Relaxed structures from a DFT study of interstitial Na at the threading mixed (a+c) dislocation in AlN (P63mc)

They can include metastable forms and reference structures, such as a clean host or a free molecule. Learned potentials proposed many of the starting structures, and made any amorphous part.

The defect in the dipole's cell (Al336N336Na, charge -1), relaxed in r2SCAN:
673
Lattice="18.421 -18.8895 1.8583 18.7425 18.8895 -2.6399 0 0 9.9566" pbc="T T T"
N 21.327 8.983 -1.51
N 22.918 11.654 -1.519
Al 27.488 7.233 -1.404
N 16.754 11.736 -1.41
N 19.867 11.695 -1.382
Al 25.944 9.852 -1.257
Al 13.528 9.927 -1.158
N 18.596 14.42 -1.152
N 21.626 14.376 -1.23
Al 26.065 4.578 -1.057
Al 24.436 7.208 -1.078
N 15.568 14.492 -1.14
Al 15.118 7.204 -0.997
Al 22.886 9.872 -0.981
Al 24.48 12.521 -0.994
Al 23.025 4.527 -0.858
Al 18.262 7.218 -0.876
Al 21.369 7.205 -0.906
Al 16.673 9.923 -0.908
Al 19.801 9.897 -0.863
N 20.445 17.108 -0.91
N 17.375 17.174 -0.854
Al 27.883 2.026 -0.803
Al 16.827 4.521 -0.804
Al 19.948 4.525 -0.78
Al 21.434 12.573 -0.781
Al 15.206 12.683 -0.832
Al 24.81 1.869 -0.719
Al 18.34 12.608 -0.729
Al 34.536 1.033 -0.565
Al 31.402 1.237 -0.64
Al 18.657 1.828 -0.599
Al 21.738 1.829 -0.636
Al 17.104 15.345 -0.456
Al 20.152 15.292 -0.503
N 31.879 4.685 -0.278
Al 18.954 18.021 -0.197
Al 28.07 -3.23 -0.061
Al 9.446 0.461 -0.066
Al 33.412 3.708 -0.061
N 7.094 4.41 -0.013
Al 6.568 0.784 0.074
Al 3.518 0.874 0.098
Al 13.17 -3.68 0.236
N 28.981 4.64 0.332
N 8.82 7.075 0.281
Al 5.433 3.538 0.401
N 10.377 9.846 0.397
N 10.374 4.265 0.475
N 27.44 7.248 0.476
Al 8.621 3.434 0.604
N 11.962 7.1 0.645
N 25.904 9.88 0.628
Al 11.766 -6.377 0.717
N 8.737 -4.67 0.651
Al 30.556 3.875 0.746
Al 7.184 6.199 0.691
N 7.186 -7.28 0.809
Al 30.522 -6.187 0.785
N 26.05 4.558 0.824
N 24.416 7.211 0.808
N 13.569 9.851 0.761
Al 29.018 6.395 0.897
N 15.142 7.167 0.916
N 22.862 9.889 0.911
N 24.43 12.562 0.894
Al 10.257 -9.027 0.986
N 30.925 -4.384 1.039
Al 10.285 -3.872 1.017
N 13.671 4.409 0.958
N 23.032 4.515 1.034
Al 10.358 6.12 1.032
N 18.274 7.208 1.028
N 21.367 7.204 0.99
N 16.684 9.918 1.004
N 19.794 9.906 1.037
N 32.726 -1.537 1.08
N 27.923 1.952 1.084
N 16.849 4.492 1.103
N 19.963 4.51 1.12
Al 27.475 9.001 1.051
N 21.399 12.601 1.116
N 15.193 12.659 1.079
Al 8.754 -6.418 1.219
N 5.858 -4.579 1.195
N 24.83 1.842 1.178
Al 11.939 8.959 1.177
N 18.322 12.625 1.176
Al 32.472 -3.411 1.33
N 29.55 -0.557 1.305
N 34.528 1.061 1.336
N 31.415 1.375 1.255
N 12.493 1.618 1.324
N 15.589 1.768 1.303
N 18.677 1.807 1.302
N 21.757 1.811 1.263
Al 25.984 6.343 1.307
N 23.535 -0.886 1.443
N 26.576 -0.783 1.389
Al 27.626 3.743 1.38
Al 13.557 6.257 1.414
Al 24.416 8.983 1.384
Al 13.623 11.647 1.408
N 20.089 15.334 1.393
N 17.028 15.379 1.441
N 7.813 -1.969 1.515
N 17.404 -0.91 1.547
N 20.472 -0.897 1.489
Al 12.149 3.447 1.534
Al 22.927 6.31 1.542
Al 15.107 8.986 1.481
N 25.285 -3.591 1.646
N 4.763 -1.833 1.64
N 11.313 -1.33 1.632
N 14.332 -0.989 1.627
Al 24.602 3.645 1.618
Al 16.721 6.309 1.602
Al 19.839 6.316 1.637
Al 18.236 9.014 1.609
Al 21.342 8.991 1.573
Al 22.929 11.651 1.571
N 22.326 -14.388 1.723
N 19.187 -3.606 1.719
N 22.243 -3.61 1.663
N 28.222 -3.358 1.697
Al 34.325 -0.775 1.736
Al 15.311 3.589 1.71
Al 21.536 3.619 1.732
Al 16.726 11.729 1.666
Al 19.854 11.688 1.698
N 18.906 18.066 1.7
N 19.215 -14.332 1.75
N 20.899 -6.318 1.837
N 24.009 -6.33 1.843
Al 7.411 -3.75 1.753
N 16.144 -3.628 1.849
Al 31.32 -0.557 1.809
N 9.416 0.492 1.796
Al 26.433 1.027 1.82
Al 18.44 3.619 1.764
N 33.384 3.782 1.809
N 16.154 -14.268 1.913
N 20.923 -11.689 1.871
N 24.067 -11.744 1.917
N 19.411 -8.995 1.945
N 22.523 -9.029 1.904
N 17.818 -6.307 1.943
Al 20.252 0.915 1.942
Al 23.338 0.929 1.886
Al 29.565 1.342 1.883
Al 18.527 14.4 1.923
Al 21.593 14.359 1.856
Al 15.388 14.489 1.902
Al 18.869 -17.964 2.002
N 17.828 -11.646 1.981
N 25.664 -9.048 2.01
N 27.166 -6.298 1.98
Al 4.441 -3.641 2.022
N 6.575 0.823 1.963
Al 14.114 0.841 2.003
N 3.535 0.903 1.996
Al 17.174 0.906 1.974
N 16.332 -8.98 2.13
N 13.142 -3.755 2.101
Al 22.042 -1.794 2.122
Al 25.122 -1.758 2.081
Al 28.195 -1.58 2.075
Al 33.038 1.995 2.07
Al 20.737 -15.293 2.239
N 14.766 -6.341 2.181
Al 18.975 -1.796 2.177
Al 11.174 0.528 2.179
Al 17.333 17.138 2.222
Al 20.406 17.083 2.165
Al 17.673 -15.244 2.332
N 14.766 -11.607 2.259
Al 20.744 -4.509 2.332
Al 23.808 -4.507 2.313
Al 15.921 -1.819 2.269
Al 9.489 -1.475 2.342
Al 6.367 -1.012 2.304
N 5.455 3.573 2.308
Al 22.464 -12.62 2.425
Al 22.463 -7.223 2.449
Al 17.702 -4.506 2.432
Al 26.9 -4.442 2.35
Al 12.887 -1.967 2.396
Al 3.28 -0.918 2.381
Al 19.368 -12.581 2.462
Al 20.963 -9.908 2.498
Al 24.08 -9.94 2.527
N 13.263 -8.976 2.455
Al 19.376 -7.205 2.502
Al 25.596 -7.214 2.521
N 8.64 3.443 2.497
N 30.416 3.722 2.513
Al 17.887 -9.883 2.618
N 30.444 -6.478 2.643
N 11.715 -6.345 2.595
Al 14.702 -4.553 2.648
N 7.205 6.212 2.6
Al 16.312 -12.538 2.659
N 11.725 -11.6 2.679
Al 27.221 -9.979 2.709
Al 16.328 -7.206 2.686
Al 8.2 1.602 2.661
Al 5.124 1.745 2.68
Al 2.046 1.805 2.699
Al 28.737 -7.226 2.817
N 10.154 -3.659 2.787
Al 31.961 4.605 2.834
N 28.956 6.359 2.777
Al 14.834 -9.859 2.887
N 10.206 -8.999 2.867
Al 30.714 -4.515 2.916
N 27.427 8.976 2.934
Al 13.291 -7.214 3.015
N 10.409 6.119 2.957
Al 13.296 -12.483 3.057
N 8.697 -6.362 3.098
Al 11.706 -4.56 3.113
Al 7.094 4.372 3.052
N 11.958 8.952 3.102
N 32.344 -3.415 3.25
N 27.524 3.668 3.246
N 25.93 6.311 3.193
Al 11.787 -9.86 3.276
N 13.583 6.244 3.325
Al 8.785 7.066 3.349
N 24.379 8.966 3.272
N 13.575 11.742 3.294
N 12.135 3.452 3.428
N 22.888 6.286 3.436
N 15.109 9.009 3.394
Al 10.267 -7.254 3.463
N 24.541 3.602 3.509
Al 29.095 4.611 3.456
N 16.715 6.301 3.507
N 19.816 6.3 3.537
N 18.231 9.018 3.511
N 21.324 8.985 3.468
Al 10.317 9.836 3.502
N 22.915 11.655 3.46
N 7.306 -3.661 3.617
N 34.271 -0.757 3.617
N 15.292 3.567 3.617
N 21.491 3.588 3.631
Al 10.41 4.297 3.56
Al 27.488 7.229 3.575
N 19.858 11.7 3.598
N 16.73 11.76 3.576
N 31.309 -0.581 3.683
N 26.393 0.97 3.722
N 18.408 3.594 3.667
Al 11.943 7.126 3.705
Al 25.944 9.851 3.722
N 21.613 14.377 3.747
Al 8.853 -4.628 3.772
N 20.21 0.882 3.842
N 23.291 0.893 3.787
N 29.518 1.278 3.77
Al 13.508 9.93 3.85
N 18.561 14.426 3.819
N 15.433 14.561 3.819
N 18.881 -17.935 3.904
Al 7.232 -7.263 3.908
N 4.367 -3.592 3.912
N 14.088 0.805 3.898
N 17.14 0.871 3.872
N 33.022 2.034 3.949
Al 26.066 4.575 3.921
Al 24.436 7.207 3.9
N 22.002 -1.825 4.023
N 25.087 -1.789 3.987
N 28.176 -1.652 3.96
Al 13.647 4.461 4.02
Al 15.114 7.204 3.987
Al 22.884 9.872 3.997
Al 24.478 12.521 3.985
N 20.752 -15.266 4.141
N 18.933 -1.831 4.075
Al 32.67 -1.701 4.135
N 11.155 0.557 4.052
Al 23.026 4.526 4.12
Al 18.26 7.222 4.103
Al 21.368 7.206 4.073
Al 16.664 9.936 4.07
Al 19.797 9.9 4.116
N 20.439 17.11 4.065
N 17.37 17.187 4.124
N 17.673 -15.216 4.225
N 20.706 -4.535 4.229
N 23.777 -4.532 4.216
N 26.829 -4.495 4.241
N 15.879 -1.86 4.165
N 9.432 -1.371 4.242
N 6.31 -0.955 4.205
Al 27.886 2.012 4.174
Al 16.827 4.521 4.176
Al 19.947 4.526 4.199
Al 21.43 12.574 4.198
Al 15.172 12.718 4.151
N 22.472 -12.6 4.326
N 22.439 -7.234 4.35
Al 5.864 -4.599 4.296
N 17.654 -4.537 4.324
N 12.869 -2.024 4.273
N 3.226 -0.868 4.28
Al 31.4 1.206 4.33
Al 21.739 1.829 4.342
Al 24.814 1.861 4.26
Al 18.331 12.614 4.255
N 19.363 -12.562 4.357
N 20.951 -9.903 4.397
N 24.08 -9.941 4.433
N 19.343 -7.217 4.397
N 25.568 -7.24 4.43
Al 29.567 -0.54 4.416
Al 34.5 0.981 4.397
Al 12.495 1.689 4.395
Al 15.574 1.803 4.378
Al 18.657 1.828 4.38
N 16.294 -12.515 4.544
N 17.861 -9.878 4.509
N 14.636 -4.591 4.531
Al 23.525 -0.867 4.521
Al 26.58 -0.783 4.487
Al 20.138 15.295 4.472
Al 17.068 15.357 4.511
Al 17.391 -17.028 4.63
N 27.225 -10.006 4.629
N 16.28 -7.222 4.574
N 29.841 -4.57 4.56
Al 28.32 -3.468 4.638
Al 7.756 -2.042 4.616
Al 17.39 -0.885 4.626
Al 20.457 -0.879 4.569
N 8.151 1.67 4.552
N 5.085 1.796 4.578
N 2.004 1.85 4.598
N 28.65 -7.297 4.701
Al 22.23 -3.593 4.745
Al 25.288 -3.561 4.743
Al 4.726 -1.862 4.719
Al 11.285 -1.208 4.73
Al 14.32 -0.945 4.705
N 31.875 4.667 4.698
Al 19.247 -14.371 4.834
Al 22.344 -14.418 4.799
N 14.792 -9.866 4.772
Al 19.177 -3.591 4.801
Al 18.956 18.025 4.785
N 13.249 -12.501 4.933
N 13.231 -7.243 4.898
Al 20.89 -6.307 4.915
Al 23.984 -6.316 4.913
Al 16.144 -3.604 4.937
Al 9.445 0.461 4.913
Al 33.412 3.689 4.913
Al 16.209 -14.314 5.005
Al 24.06 -11.756 4.988
Al 20.935 -11.703 4.95
Al 19.421 -8.995 5.028
Al 22.516 -9.026 4.979
Al 17.822 -6.297 5.028
Al 27.095 -6.275 5.039
N 11.618 -4.64 4.979
N 7.097 4.417 4.968
Al 17.861 -11.664 5.068
Al 25.641 -9.045 5.075
Al 6.566 0.786 5.053
Al 3.513 0.874 5.077
N 11.738 -9.884 5.156
Al 16.358 -8.982 5.22
Al 30.236 -6.377 5.21
Al 13.169 -3.68 5.214
N 10.207 -7.287 5.341
Al 14.786 -6.324 5.277
N 28.997 4.623 5.317
N 8.827 7.098 5.268
Al 14.82 -11.634 5.355
Al 5.433 3.541 5.38
N 10.384 9.918 5.417
N 10.377 4.274 5.457
N 27.444 7.241 5.454
Al 13.306 -8.992 5.55
N 8.734 -4.671 5.63
Al 8.623 3.44 5.585
N 11.963 7.125 5.622
N 25.906 9.877 5.606
Al 11.766 -6.378 5.696
Al 30.568 3.83 5.735
Al 7.189 6.21 5.673
Al 11.785 -11.633 5.778
N 7.185 -7.281 5.788
N 26.052 4.557 5.802
N 24.417 7.209 5.787
N 13.517 9.974 5.758
N 13.671 4.42 5.937
Al 29.024 6.384 5.872
N 15.125 7.202 5.896
N 22.862 9.887 5.889
N 24.432 12.56 5.872
Al 10.257 -9.028 5.965
Al 10.283 -3.875 5.995
N 32.745 -1.481 6.03
N 23.032 4.514 6.012
Al 10.362 6.134 6.012
N 18.269 7.215 6.005
N 21.366 7.203 5.968
Al 27.478 8.997 6.028
N 16.676 9.936 5.974
N 19.793 9.905 6.014
N 27.924 1.947 6.062
N 16.845 4.503 6.082
N 19.962 4.513 6.098
N 21.402 12.598 6.094
N 15.187 12.722 6.058
Al 8.753 -6.419 6.198
N 5.854 -4.579 6.174
N 31.401 1.413 6.222
N 21.757 1.812 6.241
N 24.833 1.838 6.157
Al 11.934 8.993 6.162
N 18.324 12.627 6.158
N 29.559 -0.543 6.296
N 34.525 1.085 6.298
N 12.493 1.622 6.302
N 15.589 1.772 6.281
N 18.676 1.81 6.28
Al 25.985 6.342 6.285
Al 13.498 11.862 6.323
Al 30.122 -4.151 6.356
N 23.539 -0.885 6.42
N 26.586 -0.802 6.378
Al 27.627 3.739 6.354
Al 13.553 6.271 6.394
Al 15.08 9.043 6.45
Al 24.417 8.981 6.362
N 20.126 15.336 6.366
N 17.136 15.396 6.402
N 17.346 -16.989 6.523
N 7.812 -1.968 6.493
N 17.405 -0.909 6.525
N 20.474 -0.896 6.468
Al 12.15 3.452 6.512
Al 22.927 6.309 6.52
Al 22.932 11.648 6.549
N 22.256 -3.607 6.644
N 25.332 -3.574 6.647
N 28.369 -3.41 6.565
Al 32.474 -3.259 6.611
N 4.76 -1.832 6.618
N 11.314 -1.328 6.611
N 14.333 -0.987 6.606
Al 24.604 3.643 6.594
Al 16.711 6.325 6.578
Al 19.836 6.318 6.614
Al 18.227 9.021 6.585
Al 21.341 8.99 6.551
Al 16.709 11.739 6.638
N 22.325 -14.387 6.702
N 19.209 -14.338 6.728
Al 7.408 -3.749 6.731
N 19.192 -3.606 6.698
Al 34.337 -0.741 6.71
Al 15.31 3.594 6.688
Al 18.437 3.623 6.741
Al 21.535 3.62 6.71
Al 19.855 11.684 6.677
N 18.935 18.076 6.68
N 20.922 -11.69 6.849
N 20.901 -6.318 6.816
N 24.011 -6.326 6.82
N 16.146 -3.628 6.828
Al 31.33 -0.545 6.784
N 9.417 0.494 6.775
Al 26.438 1.018 6.791
N 33.383 3.791 6.787
Al 21.614 14.356 6.833
N 16.15 -14.276 6.89
N 24.069 -11.74 6.897
N 19.411 -8.996 6.924
N 22.524 -9.027 6.883
N 17.818 -6.307 6.922
N 6.575 0.825 6.942
Al 20.252 0.916 6.92
Al 23.338 0.93 6.863
Al 29.559 1.341 6.865
Al 18.583 14.399 6.903
Al 15.539 14.524 6.926
Al 18.857 -17.972 6.981
N 17.827 -11.649 6.959
N 25.669 -9.034 6.988
N 27.146 -6.255 6.95
Al 4.435 -3.641 6.999
Al 28.209 -1.611 6.978
Al 14.114 0.844 6.981
N 3.534 0.904 6.974
Al 17.174 0.907 6.952
N 16.331 -8.982 7.108
N 13.143 -3.755 7.079
Al 22.044 -1.792 7.1
Al 25.121 -1.749 7.064
Al 33.039 2.006 7.052
Al 20.424 17.083 7.145
Al 20.734 -15.295 7.217
N 14.765 -11.613 7.239
N 14.766 -6.342 7.16
N 30.305 -6.072 7.182
Al 15.921 -1.819 7.248
Al 18.977 -1.796 7.155
Al 11.175 0.53 7.157
Al 17.366 17.15 7.195
Al 17.665 -15.259 7.306
Al 20.751 -4.508 7.309
Al 23.83 -4.503 7.279
Al 26.961 -4.411 7.297
Al 9.489 -1.474 7.32
Al 6.366 -1.011 7.281
N 5.458 3.577 7.286
Al 19.366 -12.584 7.44
Al 22.466 -12.618 7.403
N 13.263 -8.978 7.433
Al 22.468 -7.219 7.427
Al 17.705 -4.506 7.411
Al 12.888 -1.967 7.374
Al 3.279 -0.917 7.359
Al 20.965 -9.908 7.476
Al 24.086 -9.932 7.505
Al 19.377 -7.205 7.481
Al 25.608 -7.197 7.501
N 8.642 3.448 7.477
N 30.418 3.729 7.51
Al 16.312 -12.545 7.637
Al 17.887 -9.885 7.596
N 11.716 -6.346 7.573
Al 14.703 -4.553 7.627
Al 8.2 1.605 7.639
N 7.216 6.228 7.581
N 11.727 -11.606 7.656
Al 27.229 -9.941 7.705
Al 16.329 -7.207 7.665
Al 28.799 -7.062 7.739
Al 5.124 1.748 7.658
Al 2.047 1.808 7.677
N 10.208 -9.002 7.845
N 10.157 -3.659 7.764
Al 31.962 4.615 7.813
N 28.955 6.365 7.752
Al 14.833 -9.863 7.865
N 10.415 6.129 7.933
N 27.427 8.977 7.911
Al 13.294 -12.497 8.032
Al 13.292 -7.216 7.993
Al 7.098 4.381 8.03
N 8.7 -6.364 8.076
Al 11.708 -4.56 8.091
N 11.98 8.962 8.075
N 27.522 3.673 8.22
N 25.93 6.312 8.172
N 24.38 8.966 8.25
Al 11.788 -9.865 8.254
N 13.584 6.248 8.304
Al 8.801 7.092 8.324
N 13.607 11.762 8.267
Al 10.268 -7.257 8.441
N 32.706 -3.176 8.418
N 12.135 3.456 8.404
Al 29.088 4.621 8.429
N 22.889 6.286 8.414
N 15.124 9.008 8.355
Al 10.385 9.929 8.446
N 24.54 3.605 8.486
Al 10.409 4.302 8.535
N 16.717 6.3 8.482
N 19.818 6.298 8.514
N 18.238 9.011 8.488
N 7.312 -3.662 8.594
N 34.357 -0.658 8.599
N 15.291 3.568 8.595
N 18.408 3.594 8.644
N 21.491 3.588 8.609
Al 8.858 -4.629 8.748
N 31.338 -0.542 8.664
N 26.391 0.984 8.692
Al 11.945 7.134 8.684
N 20.21 0.881 8.82
N 23.292 0.893 8.765
N 29.516 1.291 8.753
N 18.879 -17.932 8.882
Al 7.234 -7.265 8.886
Na 30.723 -3.977 8.855
N 4.381 -3.593 8.887
N 28.182 -1.645 8.899
N 14.088 0.806 8.875
N 17.14 0.871 8.85
N 33.032 2.056 8.938
N 22.006 -1.826 9.001
N 25.093 -1.783 8.97
N 11.156 0.557 9.03
Al 13.646 4.462 8.998
N 20.753 -15.264 9.119
N 15.88 -1.86 9.143
N 18.935 -1.831 9.053
N 17.674 -15.211 9.199
N 20.712 -4.536 9.206
N 23.788 -4.538 9.18
N 26.915 -4.456 9.211
Al 32.791 -1.539 9.152
N 9.435 -1.372 9.219
N 6.315 -0.955 9.182
N 19.365 -12.559 9.335
N 22.477 -12.595 9.305
N 22.456 -7.231 9.33
Al 5.873 -4.601 9.273
N 17.657 -4.537 9.302
N 12.87 -2.023 9.251
N 3.238 -0.867 9.257
N 20.956 -9.9 9.374
N 24.095 -9.928 9.412
N 19.348 -7.216 9.375
N 25.626 -7.211 9.417
Al 29.579 -0.519 9.387
Al 12.495 1.69 9.373
Al 15.574 1.803 9.356
N 16.295 -12.513 9.522
N 17.863 -9.876 9.487
N 14.637 -4.591 9.509
Al 20.457 -0.88 9.547
Al 23.522 -0.864 9.505
Al 26.568 -0.743 9.458
N 8.153 1.669 9.529
Al 17.391 -17.019 9.605
N 27.261 -9.949 9.615
N 16.283 -7.22 9.552
Al 7.759 -2.044 9.593
Al 17.391 -0.885 9.604
N 5.089 1.795 9.555
N 2.013 1.854 9.576
N 14.793 -9.863 9.75
N 28.881 -7.077 9.702
Al 22.234 -3.596 9.721
Al 25.272 -3.564 9.712
Al 4.734 -1.864 9.697
Al 11.286 -1.208 9.707
Al 14.321 -0.944 9.683
Al 19.248 -14.368 9.811
Al 22.346 -14.415 9.777
Al 19.18 -3.591 9.779
N 13.25 -12.495 9.91
Al 20.938 -11.701 9.928
N 13.232 -7.242 9.876
Al 20.897 -6.308 9.893
Al 24.006 -6.316 9.895
Al 16.146 -3.604 9.914
Al 16.21 -14.311 9.983
Al 17.863 -11.662 10.046
Al 24.065 -11.748 9.966
Al 19.424 -8.994 10.006
Al 22.522 -9.024 9.958
Al 17.825 -6.296 10.006
Al 27.184 -6.254 10.033
N 11.619 -4.639 9.957
N 11.739 -9.882 10.135
Al 25.657 -9.028 10.059
Al 16.36 -8.981 10.197
Al 14.821 -11.631 10.331
N 10.209 -7.286 10.319
Al 14.788 -6.323 10.255
Al 13.307 -8.99 10.528
Al 11.785 -11.63 10.755
N 17.369 -16.961 11.503
